## elemental cadmium (Cd), film with its surfaces parallel to the (001) planes, about 11 Å thick, with Mn for the outermost Cd
vdW-DF2 results
DOS near E_F (about ±0.2 eV): 0.830 states/eV per atom
near-E_F spin polarization: -56.96 %
largest local magnetic moment (spin contribution): 4.191 μB

## titanium(III) oxybromide (TiOBr) [Pmmn]
rev-vdW-DF2 results
DOS near E_F (about ±0.2 eV): 0.551 states/eV per atom

## aurostibite (gold diantimonide), (001) slab, 6.8 Å film
r²SCAN results
DOS near E_F (about ±0.2 eV): 0.613 states/eV per atom

## Au1 In1 Pd1 Pt1 [Pmm2], (110) slab, 7.1 Å film
GGA-PBEsol results
DOS near E_F (about ±0.2 eV): 0.350 states/eV per atom